Computed values

PBE0 run on monoclinic hafnium(IV) oxide, In–La defect pair (In_Hf–La_Hf) (remark: the host may rearrange around In_Hf–La_Hf(0)) finished: metastable (0/−1) thermodynamic transition level above the valence band edge = 1.73 eV
hybrid DFT (HSE06) run on rhombohedral magnesium monosulfide (space group R3m, #160), Li in an interstitial position (Li_i) finished: (+1/0) thermodynamic transition level above the valence band edge = 4.43 eV, (+1/0) thermodynamic transition level below the conduction band edge = 0.10 eV
DFT (r2SCAN) run on (10-10)-oriented hexagonal Ru3Co surface (space group P-6m2, #187), top layer CoRu, then 2 Ru finished: work function = 4.89 eV
DFT (r2SCAN) run on orthorhombic FeLaSi2 (space group Cmcm, #63), neutral Fe-site vacancy (V_Fe), in the iron-rich limit finished: defect formation enthalpy ΔHf = 1.17 eV
r2SCAN+U run on (110)-oriented spinel cobalt(II) chromite surface (space group Fd-3m, #227), top layer a half layer of O, then a half layer of Cr, a half layer of O and CoCrO2 finished: specific surface energy = 2.26 J/m2
DFT (r2SCAN) run on CrB-type SrSi (space group Cmcm), neutral Sr vacancy, Sr-rich finished: defect formation energy without geometry optimisation = 2.26 eV
r2SCAN with HSE06 band edges run on CdGa4As4S (space group R3m), Ce on Cd's site, in the growth that favours it most (remark: further charges may be stable) finished: formation energy (charge +2, Fermi level at VBM) = 1.94 eV, formation energy (charge +1, Fermi level at VBM) = 1.37 eV
DFT (r2SCAN) run on SrPdSn3 (space group I4mm), dilute S solute (remark: it replaces Sn) finished: enthalpy of solution at saturation = 2.37 eV, volume change = -2.2 Å³ per solute atom
DFT (r2SCAN) run on (001)-oriented monoclinic W2BaTeO9 surface (space group P2_1, #4), top layer O, then Te, from the bulk band edges finished: ionization energy = 8.10 eV
r2SCAN+rVV10 run on orthorhombic Pb3O5Se (space group Cmc2_1, #36) finished: E_exf = 39.7 meV/Å², energy per atom required to isolate a layer from the bulk = 133 meV/atom, exfoliation energy E_exf with the layer frozen at its bulk geometry = 65.6 meV/Å²
DFT (r2SCAN) run on Sc3CoIn2 (space group P4/mmm), (101) surface, ending in Sc over In finished: specific surface energy = 1.54 J/m2
DFT (r2SCAN) run on Ga8BiAs7 (space group F-43m), As and Bi on each other's sites, charge: 0 finished: defect formation energy E_form of a closely spaced antisite pair = -0.44 eV
hybrid DFT (HSE06) run on Ge2TeSe (space group R-3m), (0001) surface, ending in half a plane of Ge over Te, from the bulk band edges finished: ionization energy = 4.33 eV
hybrid DFT (HSE06) run on Sr3Fe3Nb0.2Sb0.8Si2O14 (space group P321), random alloy finished: calculated bandgap energy = 4.06 eV
hybrid DFT (HSE06) run on monoclinic indium gallium zinc oxide (space group P2/m, #10), N–H defect pair (N_O–H_i), ordered alloy finished: metastable (+1/0) thermodynamic transition level above the valence band edge = 0.62 eV, metastable (+1/0) thermodynamic transition level below the conduction band edge = 2.36 eV
DFT (r2SCAN) run on Gd2V2O7 (space group Fd-3m) finished: V/N = 11.6 A^3/atom
hybrid DFT (HSE06) run on (20-1)-oriented monoclinic MnNiP2O7 surface (space group C2, #5), top layer O, then O, a half layer of NiMnP2O2 and O, from the bulk band edges finished: conduction band minimum below the vacuum level = 3.44 eV
DFT (r2SCAN) run on rhombohedral TaBa3NaO6 (space group R-3c, #167), small electron polaron finished: self-trapping energy = 0.02 eV, Ec − Et = 0.93 eV, structural distortion energy ΔE_dist = 0.91 eV
r2SCAN+rVV10 with HSE06 band edges run on monoclinic HgMg2Se3 (space group Cc, #9), Mg-site Li (Li_Mg), site 4a: 0.0 0.25 0.5 finished: (0/−1) thermodynamic transition level above the valence band edge = 0.50 eV, (0/−1) thermodynamic transition level below the conduction band edge = 1.70 eV
r2SCAN+rVV10 run on orthorhombic CaCl2·2H2O (space group Pbcn, #60) finished: E_exf = 20.8 meV/Å², energy per atom required to isolate a layer from the bulk = 49 meV/atom, exfoliation energy E_exf with the layer frozen at its bulk geometry = 28.3 meV/Å², monolayer ionization energy = 8.21 eV
r2SCAN+U run on SrLaMnTaO6 (space group Pc), (010) surface, ending in O over O, from the bulk band edges finished: ionization energy = 5.13 eV
r2SCAN with HSE06 band edges run on triclinic Pr5Si2O17Se3F (space group P-1, #2) (remark: only lower bounds) finished: n-type doping limit below the CBM = 2.18 eV
DFT (r2SCAN) run on (100)-oriented orthorhombic AuMg4Sr surface (space group Pmma, #51), top layer a half layer of Mg, then Mg and SrMgAu finished: outward displacement of the outermost Mg atoms relative to the slab centre = -0.13 Å
DFT (r2SCAN) run on Zr3RuO (space group Cmcm), dilute Si solute (remark: it replaces Ru) finished: enthalpy of solution at saturation = 0.67 eV, volume change = -0.7 Å³ per solute atom
DFT (r2SCAN) run on (001)-oriented orthorhombic SrGe2B2O8 surface (space group Pnma, #62), top layer SrO3, then 2 B finished: outward displacement of the outermost Sr atoms relative to the slab centre = -0.05 Å
DFT (r2SCAN) run on Sr0.5Ba0.5WO4 (space group I4_1/a, #88), disordered solid solution finished: E_mix = 7.0 meV/atom, ΔH_mix/[x(1 − x)] = 0.169 eV per shared site, volumetric mass density = 6.34 g/cc, volume expansion relative to Vegard's rule = 0.1 %
r2SCAN with HSE06 band edges run on Sr6Pd5O15 (space group C2), Cl on O's site, site 4c at 0.14 0.85 0.85 (remark: further charges may be stable) finished: zero-phonon energy for hole capture at a centre of charge 0 = 1.45 eV, reorganization energy for hole capture by the q = 0 defect = 0.81 eV, mean phonon energy ħω for hole capture at q = 0 = 36 meV, lower bound on the HR factor for hole capture at charge 0 = 22.9, classical barrier for nonradiative hole capture in charge state 0 = 0.13 eV, peak photon energy emitted if hole capture by the 0 charge state is radiative = 0.64 eV
r2SCAN with HSE06 band edges run on olivine-type calcium thiosilicate, native Si interstitial (Si_i) finished: ZPL energy for electron capture by the +1 charge state = 2.27 eV, reorganization energy for electron capture by the q = +1 defect = 1.17 eV, peak emission energy Eem for electron capture at charge +1 (if radiative) = 1.10 eV, emission bandwidth at 300 K for electron capture by a center of charge +1 = 0.59 eV
DFT (r2SCAN) run on tetragonal distrontium rhodate (space group I4/mmm, #139), dilute solid solution of indium (remark: it replaces Rh; with a chemical potential of -1.28 eV for the replaced atom) finished: solution energy E_sol (elemental solute reference) = -2.92 eV
hybrid DFT (HSE06) run on (-111)-oriented triclinic C13H13AgN4O3S surface (space group P-1, #2), top layer a half layer of H, then CH, from the bulk band edges finished: ionization energy = 6.10 eV
r2SCAN+rVV10 run on (001)-oriented orthorhombic SrLiSb surface (space group Pnma, #62), top layer Sr, then Sb, from the bulk band edges finished: ionization energy = 2.26 eV
DFT (r2SCAN) run on zinc-blende InP (space group F-43m), C on P's site next to a vacancy of In (remark: C_P–v_In(0) can rearrange into a lower defect; C_P–v_In can rearrange into a lower defect) finished: (0/−3) thermodynamic transition level above the valence band edge = 0.87 eV